According to a mean-field microkinetic model on RPBE//rev-vdW-DF2 (worse than guessing on published processes), Ru growth on Ru(0001) by thermal ALD, half-cycle A: Ru(Me-amd)2(CO)2, half-cycle B: HCHO (doses: 10 Pa for 2 s then 100 Pa for 10 s, with 5 s purges, Me-amd: N,N'-dimethylacetamidinate) (remark: this model missed its lab check; the model has no sink for the precursor's carbon, so any that stays limits growth; no growth of Ru; that may be false, as this functional puts deposition too far uphill) has a net Ru growth per cycle at 200 °C of 0.00 atoms/nm².
At the a mean-field microkinetic model on optB88-vdW//rev-vdW-DF2 (worse than guessing on published processes) level, thermal ALD of RuSi on Ru/Si-terminated CsCl-type RuSi(110) from Ru(tmm)(CO)3, then Si3H8 (doses: 10 Pa for 2 s then 100 Pa for 10 s, with 5 s purges, tmm: trimethylenemethane) (remark: this model missed its lab check; the model has no sink for the precursor's carbon, so any that stays limits growth; no growth of RuSi; that may be false, as this functional puts deposition too far uphill) shows a net Ru growth per cycle at 100 °C of 0.00 atoms/nm², a net Si growth per cycle at 100 °C of 0.00 atoms/nm², a net Ru growth per cycle at 200 °C of 0.00 atoms/nm² and a net Si growth per cycle at 200 °C of 0.00 atoms/nm².